AuMg2Sn (P4/mmm, No. 123) by vdW-DF3-opt2 (remark: doubtful) -> density of states N(E) averaged over approximately EF ± 0.2 eV 0.323 states/eV per atom
V8Rh (I4/mmm), -1.2% uniaxial strain along [001] by DFT-PBEsol -> density of states N(E) averaged over approximately EF ± 0.2 eV 1.133 states/eV per atom, strain energy per atom 1.340 meV/atom, σ_uniaxial (tensile > 0) -2.449 GPa
AgMgPd2 (Fm-3m, No. 225) by HSE03 -> density of states N(E) averaged over approximately EF ± 0.2 eV 0.160 states/eV per atom, average Fermi velocity 11.65 10⁵ m/s
Ga2Ir2MgY (P-3m1, No. 164) by SCAN+rVV10 -> density of states N(E) averaged over approximately EF ± 0.2 eV 0.287 states/eV per atom